{"compound": "monoclinic Y3Ga8", "space_group": "C2/m", "method": "r²SCAN", "unscreened free-carrier plasma energy ħω_p [eV]": 3.54, "smallest principal value of unscreened ħω_p [eV]": 2.97, "lowest plasmon frequency [eV]": 14.10, "solar absorptance of an opaque sample [%]": 44, "light transmittance τ_v of a 10 nm layer [%]": 17, "width of the photon-energy range with hyperbolic dispersion [eV]": 0.00}